Be dissolved interstitially in a-SiCN:H with 39% H, charge +2, Fermi level at mid-gap, mean over cells' lowest sites by PBEsol on r²SCAN geometries (remark: not checked against measurements; the glass is a bond-switching model; the glass settled further in some cells) -> incorporation energy with respect to bulk Be 1.66 eV, solution energy (atomic Be reference) -2.32 eV
Hf (hafnium) (space group P63/mmc, hexagonal), point defect Cu(i) by RPBE on r²SCAN geometries (remark: not checked against measurements) -> E_sol(Cu) vs. bulk Cu 2.12 eV
TaC (tantalum monocarbide) (space group Fm-3m, cubic), point defect Cl(i), most stable site, Cl takes a site of C and pushes that atom out, Cl next to 6 C and 6 Ta, host C displaced off the lattice sites, Cl taken from Cl2 gas by RPBE on rescaled r²SCAN geometries (remark: not checked against measurements; the small cell strains the interstitial, raising its energy) -> energy of solution ΔE_sol (ZPE not included) 8.46 eV, E_sol incl. r2SCAN ZPE 8.50 eV
interstitially incorporated In in amorphous Si3N4, charge +1, Fermi level at mid-gap, mean over cells' lowest sites by HSE06 on r²SCAN geometries (remark: not checked against measurements; a learned potential made the glass; the guest binds to a flaw of the glass in some cells; the glass settled further in some cells) -> solution energy (atomic In reference) -0.91 eV